First-principles data

Task: estimate the r2SCAN result for RhPd3 (C2/m).
Answer: D(E) averaged from about 0.2 eV below to about 0.2 eV above EF 1.942 states/eV per atom, average band velocity magnitude at EF 2.454 10⁵ m/s and energy relative to the Pmmn phase -53.46 meV/atom

Task: estimate the PBEsol result for La3LuO9Y2 (No. 156) (-2.25% (10-10) biaxial strain).
Answer: electron band mass 1.88 mₑ